Within r2SCAN on r2SCAN+rVV10 geometries, a surface Ru atom (bonded to H and 9 Ru, and to Se of the adsorbate; 0.1 Å above the adsorbate-free surface's top heavy atom; one of 2 alike) beside reacted H2Se (split into Se (on Ru) and 2 × H (on Ru)) on pristine ruthenium (0001) substrate (coverage 0.99 per nm²) (remark: other products may be lower) is found to have a Bader effective charge of ruthenium in the ground state of 0.09 e and a Bader atomic charge q(Ru) in the core-hole final state, hole charge counted of -0.22 e.
interstitially incorporated Ru in amorphous Y2Si2O7 (charge +2, mean over cells) was studied in r²SCAN (remark: a learned potential made the glass), where its Bader net charge q_B of Ru at the initial site of the migration path equals 1.11 e, its initial-state total magnetic moment for migration equals 2 μ_B, its Ru nearest-neighbor distance before migration equals 1.98 Å and its strain energy of the glass in the initial state of migration equals 3.55 eV.
The Ru_i defect in TiSi2 (titanium silicide) (Fddd) was studied in r²SCAN, where its QTAIM atomic charge q(Ru) equals -2.10 e, its atomic magnetic moment of ruthenium equals 0.0 μ_B, its V_rel equals 25.5 Å3, its minimum Ru-Si distance equals 2.20 Å and its minimum Ru-Ti distance equals 2.55 Å.
Within r²SCAN, the Ru_Al defect in Ti2AlC (titanium aluminum carbide) (P63/mmc) is found to have a QTAIM atomic charge q(Ru) of -1.89 e, an atomic magnetic moment of ruthenium of 0.12 μ_B, a V_rel of -5.4 Å3, a minimum Ru-Ti distance of 2.83 Å and a minimum Ru-Al distance of 2.97 Å.
Within r²SCAN, interstitially incorporated Ru in amorphous Ta4N5 (relaxed from the largest voids, mean over sites) (remark: a learned potential made the glass) is found to have a Q_B(Ru), relaxed site of -0.06 e, a Ru Bader volume at the local minimum of 16.5 Å3, a m_Ru at the local minimum of 0.0 μ_B and a nearest-neighbor distance of Ru in the relaxed structure of 2.06 Å.
Within r²SCAN, an extra Ru atom in borophosphosilicate glass at a 3:2:14 ratio of B to P to Si (charge +2, mean over cells' lowest sites) (remark: the glass is a bond-switching model) is found to have an electrons lost by Ru according to Bader charge analysis of 1.41 e and a total magnetization of 4 μ_B.
Ru on O's site in IrO2 (P42/mnm) was studied in r²SCAN, where its QTAIM atomic charge q(Ru) equals 0.78 e, its atomic magnetic moment of ruthenium equals 1.33 μ_B, its V_rel equals 11.8 Å3, its minimum Ru-O distance equals 2.18 Å and its minimum Ru-Ir distance equals 2.22 Å.
A Ru atom (bonded to 6 C, and to 2 O and Mo of the surface) of intact adsorbed (benzene)(1,3-cyclohexadiene)ruthenium on O(2×1)/Mo(110) with threefold-hollow adsorption at θ_O = 0.5 (coverage 0.89 per nm²) was studied in r2SCAN on r2SCAN+rVV10 geometries (remark: partly dissociated, with a bond stretched by over 18%; at best metastable, as a reacted form is lower), where its Bader effective charge of ruthenium in the ground state equals 0.70 e, its Bader atomic charge q(Ru) in the core-hole final state, hole charge counted equals 0.42 e and its gain in QTAIM electron population of the adsorbate due to the core hole (exaggerates the charge transfer) equals 0.87.
Within r²SCAN, interstitially incorporated Ru in H-containing amorphous SiBCN (8% H) (charge +1, mean over cells) (remark: the glass is a bond-switching model; charge or spin leaves the guest in some cells; an electronic state is unsure) is found to have a QTAIM charge of Ru at the transition state of migration of 0.25 e, a total magnetic moment at the transition state of migration of 1.7 μ_B, a closest-atom distance from Ru in the transition-state configuration for migration of 2.07 Å and a strain energy of the glass at the transition state of migration of 1.95 eV.
interstitially incorporated Ru in amorphous Nb2O5 (charge +4, mean over cells' lowest sites) was studied in r²SCAN (remark: a learned potential made the glass), where its electrons lost by Ru according to Bader charge analysis equals 1.90 e and its total magnetization equals 2 μ_B.
A surface Ru atom (bonded to 6 Al and 4 Ru, and to C and W of the adsorbate; 0.1 Å above the adsorbate-free surface's top heavy atom; one of 2 alike) beside reacted W(CO)6 (split into C4O4W (on Al and Ru) and 2 × CO (on Ru)) on bare RuAl(110) surface (coverage 1.00 per nm²) was studied in r2SCAN on r2SCAN+rVV10 geometries (remark: other products may be lower), where its Bader effective charge of ruthenium in the ground state equals -1.56 e, its Bader atomic charge q(Ru) in the core-hole final state, hole charge counted equals -1.48 e and its initial-state ΔBE(Ru 3d5/2) range across like atoms (max − min) equals 0.22 eV.
A Ru atom (in a molecule with no bond to the surface; bonded to 10 C) of intact adsorbed (2,4-dimethylpentadienyl)(ethylcyclopentadienyl)ruthenium on amorphous SiO2 with 4.1 OH per nm² (coverage 0.69 per nm²) was studied in r2SCAN on r2SCAN+rVV10 geometries (remark: one small patch, and a learned potential made the glass; the surface is metastable, as it has a lower form), where its Bader effective charge of ruthenium in the ground state equals 0.59 e, its Bader atomic charge q(Ru) in the core-hole final state, hole charge counted equals 0.32 e and its gain in QTAIM electron population of the adsorbate due to the core hole (exaggerates the charge transfer) equals 0.08.
The Ru_C defect in W2C (tungsten carbide) (P-31m) (the lowest of the inequivalent sites) was studied in r²SCAN, where its QTAIM atomic charge q(Ru) equals -0.87 e, its atomic magnetic moment of ruthenium equals 0.0 μ_B, its V_rel equals 13.4 Å3 and its minimum Ru-W distance equals 2.30 Å.
Vacancy-mediated migration of Ru in MoC (molybdenum carbide) (P-6m2) (on C's site, paired with a vacancy of C) was studied in r²SCAN, where its Bader charge on Ru in the most stable configuration equals -0.35 e, its μ(Ru) in the lowest-energy state equals 0.0 μ_B, its defect-induced volume change upon relaxation, lowest-energy state equals 10.9 Å3, its shortest Ru-Mo distance in the lowest-energy state equals 2.35 Å and its shortest Ru-C distance in the lowest-energy state equals 2.36 Å.
Within r²SCAN, W-site Ru in amorphous WSi2 (mean over sites) (remark: a learned potential made the glass) is found to have an electrons lost by Ru according to Bader charge analysis of -0.88 e, a volume of the Bader basin of Ru of 16.9 Å3, an on-site magnetic moment of Ru of 0.0 μ_B and a nearest-neighbor distance of Ru of 2.37 Å.
Within r²SCAN, vacancy-mediated migration of Ru in TiB2 (titanium boride) (P6/mmm) (on Ti's site, paired with a vacancy of Ti) is found to have a Q_B(Ru, TS) from Bader charge analysis of 0.13 e, a μ(Ru) at the transition state of 0.0 μ_B, a relaxation volume at the saddle point of 3.6 Å3, a minimum Ru-B distance at the transition state of 2.28 Å and a minimum Ru-Ti distance at the transition state of 2.63 Å.